Computed values

With B3LYP-D4/C-PCM with 12 explicit outer waters, we obtain for the monoanion [Cu(C<sub>2</sub>H<sub>2</sub>O<sub>2</sub>S)(H<sub>2</sub>O)<sub>2</sub>]⁻ in water solution (T-shaped, singlet, ligand bound by 1 thiol S; ligand, in any protonation state: thioglycolate) a mean bond length from Cu to the ligand's thiol S of 2.196 Å, a ⟨r(Cu–OH2)⟩ of 2.154 Å, a total number of HBs donated to the outer solvating waters of 3 and a H-bond count with outer waters (solute as acceptor) of 9.

Calculations on [Cu(CH<sub>3</sub>S)(H<sub>2</sub>O)<sub>4</sub>]⁺ dissolved in water (square pyramidal, doublet, ligand bound by 1 thiol S; ligand, in any protonation state: methanethiolate) with B3LYP-D4/C-PCM with 12 explicit outer waters (remark: a structure keeps a stray imaginary mode) yield a mean bond length from Cu to the ligand's thiol S of 2.321 Å, a ⟨r(Cu–OH2)⟩ of 2.123 Å, a total number of HBs donated to the outer solvating waters of 8 and a H-bond count with outer waters (solute as acceptor) of 3.